## the reaction Ru(EtCp)2* → Ru(cyclo[C(CHCH3)CHCHCHCH])(EtCp)* + H* on Ru(10-11)
r2SCAN+rVV10//rev-vdW-DF2 results
remark: this method puts whole depositions too far uphill
ΔrE for separately adsorbed species: -3.21 eV

## MoO₂Cl₂_ads + SiH₃_ads → MoO₂Cl_ads + SiH₃Cl_ads over Mo(111)
r2SCAN+rVV10//rev-vdW-DF2 results
remark: this method puts whole depositions too far uphill
ΔrE for separately adsorbed species: 1.63 eV

## *SiF₂ → *SiF + *F over Ir(111)
r2SCAN+rVV10//rev-vdW-DF2 results
remark: not checked against measurements
ΔrE for separately adsorbed species: 1.17 eV

## amorphous SiO2 with 4.1 OH per nm², reaction O-H* + Hf(NMe2)4 → O-Hf(NMe2)3* + HNMe2 (Hf(NMe2)4 = tetrakis(dimethylamido)hafnium) at a full inhibitor layer of butylphosphonic acid (bound by BuPO3H2 + OH* → PC4H10O3* + H2O; 3.4 per nm²), less one molecule per cell,, 1.45 nm² cell
rev-vdW-DF2//r2SCAN+rVV10 results
remark: not checked against measurements; one patch of a glass that a learned potential made; the separated products may be too high; the slab has a lower form
ΔE_rxn (separated reactants → separated products): -0.68 eV